Computed values

reactant complex of the gas-phase abstraction Ru(EtCp)(dmpd) + CH3 → Ru(cyclo[C(CHCH3)CHCHCHCH])(dmpd) + CH4, doublet; dmpd: 2,4-dimethylpentadienyl
functional: ωB97M-V//ωB97X-D3(BJ)
remark: not checked against measurements
ΔH(298 K) relative to separated reactants: -2.5 kJ mol⁻¹

reaction PtOBr(g) → PtO(g) + Br(g)
functional: B2GP-PLYP-D3(BJ)//ωB97X-D3(BJ)
remark: not checked against measurements; a ground state's spin is unsure
energy required to break the bond at T = 0 K: 2.61 eV

bare (0001) face of ruthenium, reaction HfCp2Cl2 → Hf(C5H5)2Cl* + Cl* (HfCp2Cl2 = dichlorobis(cyclopentadienyl)hafnium) at a full inhibitor layer of butanethiol (bound by BuSH → C4H9S* + ½ H2; 5.7 per nm²), less one molecule per cell,, A = 1.57 nm² per cell
functional: optB88-vdW//r2SCAN+rVV10
remark: not checked against measurements; its electronic state is in doubt
transition-state energy referenced to the reactants at infinite separation: 1.61 eV
ΔE‡ (from the adsorbed state): 2.43 eV
change in transition-state energy on inhibition, inhibited minus uninhibited, most favourable site on each surface: 3.15 eV

the reaction H2* + F* → HF* + H* on Si-terminated tetragonal MoSi2(112)
functional: optB88-vdW//rev-vdW-DF2
remark: the same calculation in rev-vdW-DF2 missed its lab check
activation energy relative to the separately adsorbed reactants: 1.75 eV